Computed values

* CdPtEr₄ (F4̄3m, #216): DFT (r2SCAN) heat of formation -0.70 eV per atom